1T-titanium(IV) selenide (P-3m1, no. 164) by optPBE-vdW => density of electronic states g(E) within roughly 0.4 eV on either side of the Fermi level 0.344 states/eV per atom